## bare Ru(0001) surface, reaction Hf(OiPr)4 → C12H27HfO4* + H* (by C-H scission; Hf(OiPr)4 = tetraisopropoxohafnium), 1.57 nm² surface unit cell, gas-phase pressure of 10 Pa
transition-state theory on optB88-vdW//r2SCAN+rVV10 results
remark: r2SCAN+rVV10 missed its lab check on sticking probabilities; with estimated vibrations
Arrhenius activation energy of the reaction from the adsorbed state (250 °C): 0.68 eV
log10 of the rate constant of the reaction from the adsorbed state in s⁻¹ (250 °C): 7.2
log10 of the reverse rate constant in s⁻¹ (250 °C): 5.7
log10 of the reaction probability per collision (250 °C): 0.0

## a-Si3N4 with an areal density of 4.3 per nm² for NH2 and 4.3 per nm² for NH, reaction N-H* + Ru(tmm)(CO)3 → N-Ru(CO)3(tmm·H)* (Ru(tmm)(CO)3 = tricarbonyl(trimethylenemethane)ruthenium), 1.16 nm² surface unit cell, gas-phase pressure of 10 Pa
transition-state theory on r2SCAN+rVV10 results
remark: this method missed its lab check on sticking probabilities; its edge-sharing tetrahedra may be unusually reactive; one patch of a glass that a learned potential made; the adsorbed and transition states count from slightly different forms of the surface; the reference surface relaxed to a lower form; the saddle may be that of another motion; the slab has a lower form; with estimated vibrations
Arrhenius activation energy of the reaction from the adsorbed state (250 °C): 1.03 eV
log10 of the prefactor of the reaction from the adsorbed state in s⁻¹ (250 °C): 12.7
log10 of the rate constant of the reaction from the adsorbed state in s⁻¹ (250 °C): 2.8
log10 of the forward rate per site in s⁻¹, ignoring the reverse reaction (250 °C): -4.6

## bare W(110) surface, reaction [C4H10O3P]H* + MoCl5 → [C4H10O3P]MoCl4* + HCl at a full inhibitor layer of butylphosphonic acid (bound by BuPO3H2 → PC4H10O3* + ½ H2; 5.4 per nm²), 1.48 nm² surface unit cell, gas-phase pressure of 10 Pa
transition-state theory on r2SCAN+rVV10 results
remark: not checked against measurements; each molecule is taken to wait as the bound ion; from a constrained structure, not a true saddle; the adsorbed precursor is ionized, so this holds only at about one per cell; with estimated vibrations
Arrhenius activation energy of the reaction from the adsorbed state (400 °C): 2.38 eV
log10 of the prefactor of the reaction from the adsorbed state in s⁻¹ (400 °C): 11.4
log10 of the rate constant of the reaction from the adsorbed state in s⁻¹ (400 °C): -6.5

## methylated amorphous SiO2 (a model of SiOCH), with 2.8 Si-CH3 and 1.4 OH per nm², reaction O-H* + SiMe3(NMe2) → O-SiMe3* + HNMe2 (SiMe3(NMe2) = (dimethylamino)trimethylsilane), 1.45 nm² cell, gas at 10 Pa
transition-state theory on ωB97M-V//r2SCAN+rVV10 results
remark: r2SCAN+rVV10 missed its lab check on sticking probabilities; one patch of a glass that a learned potential made; the slab may have a lower form
Arrhenius activation energy of the reaction from the adsorbed state (250 °C): 0.56 eV
log10 of the rate constant of the reaction from the adsorbed state in s⁻¹ (250 °C): 6.5
log10 of the reverse rate constant in s⁻¹ (250 °C): -0.6
log10 of the reaction probability per collision (250 °C): -4.7

## bare Cu(111), reaction Hf(NMe2)4 → C8H23HfN4* + H* (by C-H scission; Hf(NMe2)4 = tetrakis(dimethylamido)hafnium) at a full inhibitor layer of 1,2,4-triazole (bound by triazole → C2H2N3* + ½ H2; 5.4 per nm²), 1.48 nm² cell, gas at 10 Pa
transition-state theory on optB88-vdW//r2SCAN+rVV10 results
remark: not checked against measurements; the inhibitors move aside, over an unknown barrier; with estimated vibrations
Arrhenius activation energy of the reaction from the adsorbed state (250 °C): 1.39 eV
log10 of the rate constant of the reaction from the adsorbed state in s⁻¹ (250 °C): -0.3
log10 of the reverse rate constant in s⁻¹ (250 °C): 0.1
log10 of the reaction probability per collision (250 °C): -2.5

## amorphous Al2O3 film surface with an areal OH density of 7.2/nm², reaction O-H* + MoO2Cl2 → O-MoO2Cl* + HCl at a full inhibitor layer of phenol (bound by phenol + OH* → C6H5O* + H2O; 3.6 per nm²), less one molecule per cell,, 1.11 nm² surface unit cell, gas-phase pressure of 10 Pa
transition-state theory on rev-vdW-DF2//r2SCAN+rVV10 results
remark: not checked against measurements; one patch of a glass that a learned potential made; the slab has a lower form; with estimated vibrations
Arrhenius activation energy of the reaction from the adsorbed state (400 °C): 1.04 eV
log10 of the rate constant of the reaction from the adsorbed state in s⁻¹ (400 °C): 5.4
log10 of the reverse rate constant in s⁻¹ (400 °C): 10.0
log10 of the reaction probability per collision (400 °C): -4.9

## amorphous HfO2 film surface with an areal OH density of 6.7/nm², reaction Hf(NEtMe)4 → HfC12H32N4(H)* (in which the surface's O-H bond parts, with what it took from the surface in brackets; Hf(NEtMe)4 = tetrakis(ethylmethylamido)hafnium) at a full inhibitor layer of trimethoxy(propyl)silane (bound by Si(nPr)(OMe)3 + H* → SiC5H13O2* + CH4O; 2.5 per nm²), 1.19 nm² surface unit cell, gas-phase pressure of 10 Pa
transition-state theory on HSE06-D3(BJ)//r2SCAN+rVV10 results
remark: not checked against measurements; an unconfirmed saddle; one patch of a glass that a learned potential made; with estimated vibrations
Arrhenius activation energy of the reaction from the adsorbed state (250 °C): 2.27 eV
log10 of the rate constant of the reaction from the adsorbed state in s⁻¹ (250 °C): -12.5
log10 of the forward rate per site in s⁻¹, ignoring the reverse reaction (250 °C): -22.3

## TiN(111) terminated by a full O overlayer where the next N plane would sit, with one H per three O, reaction O-H* + hexyne → O-(hexyne·H)* (hexyne = 3-hexyne), 0.93 nm² surface unit cell, gas-phase pressure of 10 Pa
transition-state theory on r2SCAN+rVV10 results
remark: this method missed its lab check on sticking probabilities; a higher saddle may lie on the way; its electronic state is in doubt
Arrhenius activation energy of the reaction from the adsorbed state (250 °C): 0.80 eV
log10 of the prefactor of the reaction from the adsorbed state in s⁻¹ (250 °C): 12.5
log10 of the rate constant of the reaction from the adsorbed state in s⁻¹ (250 °C): 4.8
log10 of the reverse rate constant in s⁻¹ (250 °C): 1.4
log10 of the forward rate per site in s⁻¹, ignoring the reverse reaction (250 °C): -0.7

## bare Mo(110) surface, reaction [CHO2]* + MoCl5 → Cl* + [CHO2]MoCl4* at a full inhibitor layer of HCOOH (bound by HCOOH → CHO2* + ½ H2; 7.2 per nm²), 1.54 nm² surface unit cell, gas-phase pressure of 10 Pa
transition-state theory on rev-vdW-DF2//r2SCAN+rVV10 results
remark: not checked against measurements; each molecule is taken to wait as the bound ion; from a constrained structure, not a true saddle; the adsorbed precursor is ionized, so this holds only at about one per cell; the constraint may raise the top; with estimated vibrations
Arrhenius activation energy of the reaction from the adsorbed state (400 °C): 1.13 eV
log10 of the rate constant of the reaction from the adsorbed state in s⁻¹ (400 °C): 3.5
log10 of the forward rate per site in s⁻¹, ignoring the reverse reaction (400 °C): 0.1